Computed values

Cu6AuSi in P-6m2, #187
functional: r²SCAN
real part of the dielectric function at 633 nm: -16
imaginary dielectric function ε_2(633 nm): 14